formula & symmetry & functional & bulk modulus [GPa] \\
\hline
LaIr & Cmcm & r2SCAN & 93 \\
tetragonal BaCa2SbAs & P4mm & r2SCAN+rVV10 & 28 \\
LiSr2TcH6 & P-3m1 & r2SCAN & 38 \\
orthorhombic CaNi2Ga5 & Immm & r2SCAN & 87 \\
Zr3NbC4 & R-3m & r2SCAN & 250 \\
Sc4Ga3Ge & Pmm2 & r2SCAN & 87 \\
CrGe & P213 & r2SCAN & 75 \\
rhombohedral CoPd2Sn4 & R-3m & r2SCAN & 94 \\
tetragonal ZrNbIr6 & P4/mmm & r2SCAN & 312 \\
tetragonal FeCoAl2 & I4/mmm & r2SCAN & 157 \\
Gd5Pt2In4 & Pbam & r2SCAN & 73 \\
monoclinic Ca3ZrNb2N6 & C2/m & r2SCAN & 195 \\
tetragonal YNi2Zn2 & I4/mmm & r2SCAN & 113 \\
orthorhombic SrRh2Si2 & Fddd & r2SCAN & 111 \\
BaRu2P2 & I4/mmm & r2SCAN & 98 \\
tetragonal Ca2Pd3PtSi4 & P-4m2 & r2SCAN & 117 \\
FeCoAlSi & Pmmm & r2SCAN & 229 \\
Ti5Se8 & C2/m & r2SCAN & 60 \\
Fe2Al9Si4O24 & C2/m & r2SCAN+U & 197 \\
tetragonal Ba5Mg4Ga & P4/mmm & r2SCAN & 18 \\
tetragonal Ti2Ni2Al & P4/mbm & r2SCAN & 163 \\
tetragonal Ca2Rh5AlB2 & P4/mbm & r2SCAN & 165 \\
orthorhombic Tb2Rh3Sn5 & Cmc21 & r2SCAN & 110 \\
CoSn8 & P-62m & r2SCAN & 50 \\